Mg2CdZnO4 in P4/mmm, +3% biaxial strain in the (001) plane, other dimensions held | PBEsol (remark: without LO-TO splitting) | maximum zone-center phonon frequency (no LO-TO splitting): 545 cm⁻¹
GaN (gallium(III) nitride) | GW (G0W0@PBE) | theoretical minimum direct band gap: 2.832 eV; vs experiment: band gap = 3.36 eV (hexagonal, 300 K)
CoNi3Si8 in Cmmm, +6.75% shear deformation between [100] and [001] | MACE-MPA-0 (machine-learned potential) | E_strained − E_unstrained: 7.935 meV atom⁻¹ | shear stress component: 2.874 GPa
Pb2HfSnO6 in Pmm2 | PBE (remark: doubtful) | directionally averaged hole effective mass (harmonic mean): 0.849 m0